First-principles data

The (001) surface of Ag2ClF2 [Fddd] (9.5 Å film) was studied in LDA, where its work function equals 6.72 eV.

Pb_Sn in Nb₆MoSn [Pm3̄] (1 of 4 replaced) was studied in r²SCAN, where its density of states within about 0.4 eV of the Fermi level equals 0.694 states/eV per atom.

Within PBEsol, La3Ni8Sn [Cm] is found to have a density of states within about 0.4 eV of the Fermi level of 0.744 states/eV per atom.

Cd_Ga (site 1 of 2) in In₃Ga₂AlN₆ [R3] (1 of 4 replaced) was studied in HSE06 (remark: doubtful), where its theoretical widest gap near the Fermi level equals 1.485 eV, its net spin moment of the cell equals 0.000 μB and its largest spin moment on one atom equals 0.136 μB.

A (1 1 0) slab of HfTiTaPd [P4mm] (t_film = 9.1 Å) was studied in LDA (remark: doubtful: it includes the strain energy of another functional's geometry), where its surface energy equals 2.43 J/m².

Within HSE06, a (1 1 0) slab of RhNi₄ [I4/m] (t_film = 4.0 Å) (remark: doubtful) is found to have a work function of 4.15 eV.

Within HSE06, neutral Oᵢ in Ti₂In [P6₃/mmc] (36-atom supercell) is found to have a density of states within about 0.4 eV of the Fermi level of 0.684 states/eV per atom.

Within r²SCAN, ordered Mg₀.₃₇₅Cd₀.₆₂₅Te [Pm] is found to have a lattice constant a of 7.992 Å, a lattice constant b of 4.617 Å and a lattice constant c of 15.28 Å.

Within GFN1-xTB (tight binding), NbTi3O8 [Immm] is found to have a density of states within about 0.4 eV of the Fermi level of 0.592 states/eV per atom.

Within r²SCAN, hP12-WB₂ is found to have a density of states within about 0.4 eV of the Fermi level of 0.263 states/eV per atom.

A (0 1 0) slab of monoclinic Ba₂BiSbO₆ (t_film = 9.0 Å) was studied in HISS (remark: doubtful: it includes the strain energy of another functional's geometry), where its surface energy equals 0.98 J/m².

Within RS-DDH, S substituting for P in Rb2K2HgP2 [R-3m] (1 in 8) is found to have a theoretical widest gap near the Fermi level of 0.956 eV and a largest spin moment on one atom of 0.019 μB.

Within PET-OMat-S (machine-learned potential), MoMn₂Al [P4/mmm] is found to have a shear modulus (Hill average) of 95.22 GPa, a Young's modulus (Hill average) of 247.2 GPa, an elastic constant C11 of 333.0 GPa, an elastic constant C12 of 118.7 GPa, an elastic constant C13 of 146.7 GPa and an elastic constant C33 of 346.5 GPa.

Within HISS, the (101) surface of Hg2SiTe4 [I-42m] (16.7 Å film) is found to have a theoretical band gap of 1.97 eV.

Au substituting for Si in Co2ZrSi2 [I4/mmm] (1 in 10) was studied in r²SCAN, where its lattice constant a equals 3.748 Å, its lattice constant c equals 9.694 Å, its mean distance from the doped site to its 5 nearest neighbours equals 2.450 Å and its change in volume per atom equals 2.530 %.

Within PBEsol, the (110) surface of MoPd8 [I4/mmm] (11.6 Å film) is found to have a density of states within about 0.2 eV of the Fermi level of 0.944 states/eV per atom.

Within r²SCAN, a (112̄0) slab of MgZn₄S₄Te [R3m] (t_film = 7.9 Å) is found to have an electron affinity of 3.18 eV.

Fe5GaAl2 [I4/mmm] was studied in BEEF-vdW, where its density of states within about 0.4 eV of the Fermi level equals 1.028 states/eV per atom, its spin polarisation near the Fermi level equals -31.14 % and its largest spin moment on one atom equals 2.220 μB.

Within r²SCAN, Ag₂SnTe₃ [Fdd2] (remark: doubtful: it includes the strain energy of another functional's geometry) is found to have an energy of formation of -0.16 eV per atom.

A (112̄0) slab of SrCeN₂ [R3̄m] (t_film = 10.8 Å) was studied in r²SCAN, where its ionization potential equals 2.47 eV.

Within r²SCAN, a (1 1 0) slab of Mg₃HfAu₄ [P4/mmm] (t_film = 4.6 Å) is found to have a work function of 3.93 eV.

Within r2SCAN+SOC, Hf₄TaNb₃N₄ [I4mm] is found to have a volume of 14.1 Å³ per atom.

Within DSH, Au substituting for Cu in KH3Cu2S2O10 [C2/m] (1 in 4) is found to have a theoretical gap between filled and empty levels of 4.369 eV and a largest spin moment on one atom of 0.900 μB.

Within r2SCAN+SOC, Nb substituting for Hf in HfTi3Al2 [P-3m1] (1 in 6) (remark: doubtful: it includes the strain energy of another functional's geometry) is found to have a substitution energy of 0.01 eV.

Within r²SCAN, the (110) surface of Co5CuGa4 [P4/mmm] (8.0 Å film) is found to have a work function of 4.52 eV.

Within SCAN, neutral S_Se in K₂Li₂SSe [P4mm] (24-atom supercell) is found to have a theoretical widest gap near the Fermi level of 3.393 eV and a theoretical gap between filled and empty levels of 3.393 eV.

Within PBEsol, Mg₂MnI₆ [P3̄1m] is found to have a largest spin moment on one atom of 4.321 μB.

Within PBEsol, Cs₄Ag₂PBi [Amm2] is found to have a theoretical widest gap near the Fermi level of 1.024 eV and a theoretical gap between filled and empty levels of 1.024 eV.

Within LDA, neutral V_Al in PtAlO₄ [I4₁md] (24-atom supercell, referenced to the pure elements) (remark: doubtful: it includes the strain energy of another functional's geometry) is found to have a defect formation energy of 12.28 eV.

A (1 1 0) slab of BaPdTe [I4₁md] (t_film = 11.4 Å) was studied in PBEsol, where its ionization potential equals 3.48 eV.

Within TASK, neutral V_Pd in RbKPdBr₄ [Pmmm] (28-atom supercell) is found to have a net spin moment of the cell of 2 μB and a largest spin moment on one atom of 0.371 μB.

A (0 1 0) slab of La₂YRhPd₂Sn₃ [Amm2] (t_film = 6.5 Å) was studied in BEEF-vdW (remark: doubtful: it includes the strain energy of another functional's geometry), where its surface energy equals 1.09 J/m².